Computed values

## Ti3O [P-31c]
rev-vdW-DF2 results
relative energy of a competing P312 phase (this structure = 0): 0.006 eV/atom